| Crystal | Symmetry | System | Method | Result |
|---|---|---|---|---|
| HfTiN(001) surface | C2/m | t_film = 14.5 Å | PBEsol | density of states within about 0.2 eV of the Fermi level 0.832 states/eV per atom |
| V2Mo2S4TeSe3 | Pm | - | rev-vdW-DF2 | computed band gap 0.00 eV |
| ordered Ta0.5Nb0.5Ru | P4/mmm | - | MS2 | density of states within about 0.4 eV of the Fermi level 1.048 states/eV per atom |
| Ba2Hg | I4/mmm | Ga-for-Hg substitution, 1-in-9 replacement | rev-vdW-DF2 | density of states within about 0.4 eV of the Fermi level 0.916 states/eV per atom |